Calculated properties

Au5Sn (R32), at 20 GPa / DFT-r2SCAN (remark: without LO-TO splitting) / top zone-centre optical mode 180 1/cm
Mg₃SnS₄ (magnesium tin sulfide) (P4/mmm) / DFT-HSE06 (remark: without LO-TO splitting) / top zone-centre optical mode 318 1/cm
RbVI₃ (rubidium vanadium iodide) (P6₃/mmc), on the lattice of CsVI3 / B3LYP (remark: without LO-TO splitting) / top zone-centre optical mode 206 1/cm
CdGa₄Bi₄Se (cadmium gallium bismuth selenide) (R3m) / DFT-r2SCAN (remark: without LO-TO splitting) / top zone-centre optical mode 223 1/cm
BaCoNiSb₂ (barium cobalt nickel antimonide) (I4̄m2) / DFT-HSE06 (remark: doubtful: it relaxed to a cell whose proportions differ from the given one's by over 8%; without LO-TO splitting) / top zone-centre optical mode 169 1/cm
La₄NAsSb₂ (P2/m) / DFT-HSE06 (remark: without LO-TO splitting) / top zone-centre optical mode 248 1/cm
CaHfSiO₅ (C2/c) / DFT-r2SCAN (remark: without LO-TO splitting) / top zone-centre optical mode 982 1/cm
brookite (TiO₂), -1.6% uniaxial strain along [001] / r²SCAN+D3(BJ)-ATM (remark: without LO-TO splitting) / top zone-centre optical mode 878 1/cm [expt.: unstrained TiO2 (rutile, P42/mnm): highest zone-centre phonon 826 cm⁻¹ (Raman-active B2g mode)]